Calculated properties

Formula; Space group; Theory; Electron density-of-states effective mass [mₑ]; Electron effective density of states (Nc) at 300 K [cm⁻³]; Energy separation between the two lowest conduction bands [eV]; Hole eff. mass [mₑ]; DOS effective mass m*_DOS (holes) [mₑ]; Effective density of states for holes at T = 300 K [cm⁻³]
IrSiS; P2₁/c; r2SCAN; 2.4; 9.4e+19; 0.12; 0.42; 1.1; 2.8e+19
NaCdPSe₄; I4̄; r2SCAN+rVV10; 1.7; 5.6e+19; 1.10; 2.0; 3.5; 1.6e+20